First-principles data

At the optB86b-vdW level, Rh₂SnTi (space group Fmmm) shows a calculated band gap of 0.0 eV.

According to HSE06, Ba₂CaO₃ (space group C2/c) (shear strain of +1.2% between the [001] and [010] directions) has a calculated band gap of 4.5 eV.

At the HSE06 level, LaRhRu (space group Imma) shows a calculated band gap of 0.0 eV.

Experimentally, Cu2SiTe4Zn (stannite, I-42m) at ambient pressure has a band gap of 1.47 eV (300 K, direct). At the evGW0@r²SCAN level, stannite Cu₂SiTe₄Zn (space group I4̄2m) (at 6 GPa) shows a calculated band gap of 1.0 eV.

At the HSE06 level, ZrV4W (space group F-43m) (at 6 GPa) shows a calculated band gap of 0.0 eV.

According to r²SCAN+D3(BJ), GeO₄Sr₂ (space group Ama2) has a calculated band gap of 4.0 eV.

According to r2SCAN, Ca3Al2As4 (space group C2/c) (+2.4% biaxial strain in the (010) plane) has a calculated band gap of 1.5 eV.

According to DD-RSH-CAM, K₄O₃Pd₂S₃ (space group Cm) has a calculated band gap of 2.0 eV.